Computed values

1. GeGaInTe₄ (#119): PBEsol ρ 6.468 g/cm³, mean nearest-neighbor separation 2.825 Å, a 5.848 Å, lattice constant c 11.52 Å, avg. NN distance at the Ga site (6 neighbors) 2.876 Å
2. Sc₂CaHfO₆ (#148), under 3 GPa pressure: PBEsol mean atomic volume 12.9 Å³/atom